Calculated properties

Crystal  Space group  Method  V/N [Å³ per atom]
Ir2Te3Se3  Pmn21  r2SCAN+rVV10  23